optB88-vdW predicts that a (11-20) slab of Al4PAsSb2 (P3m1) (4.1 Å film) has an E_vac − E_CBM of 3.74 eV. PBEsol+D3 predicts that a (010) slab of Zn3Cd2Se2Te3 (Cm) (4.3 Å film) has an E_vac − E_CBM of 3.04 eV. HISS+SOC gives a freestanding sheet of BiSF (Pnma) (2 layers) an E_vac − E_CBM of 4.34 eV. PBEsol+D3 predicts that a (110) film of In2PSb (about 9 Å thick, with N for the outermost P) has an E_vac − E_CBM of 4.12 eV. HSE06 predicts that a (100) slab of Ag4TeO5 (I4/m) (12.4 Å film) (remark: doubtful) has an E_vac − E_CBM of 6.46 eV. r2SCAN gives a (100) slab of CoSb2-type rhodium diphosphide (10.6 Å film) an E_vac − E_CBM of 5.25 eV. LDA gives a (11-20) slab of Al3In2P3Sb2 (R3m) (8.3 Å film) an E_vac − E_CBM of 4.23 eV. HISS+SOC gives a (110) slab of Rb4CsBr5 (I4/mmm) (13.9 Å film) an E_vac − E_CBM of 1.18 eV.